DFT results

chalcopyrite SnMgAs₂ by DFT-PBEsol => volume 28 Å³/atom
In3Al3Sb2As4 (P3m1), -3% biaxial strain in the (11-20) plane, other dimensions held by DFT-HSE06 => lowest optical phonon at the zone centre (negative if imaginary) 29.38 cm⁻¹
TiWNb₂C₄ (P3m1) by r2SCAN+SOC => formation energy -0.3 eV/atom
Zn₂SrP₂ (I4/mmm) by SOGGA11 => bulk modulus 52 GPa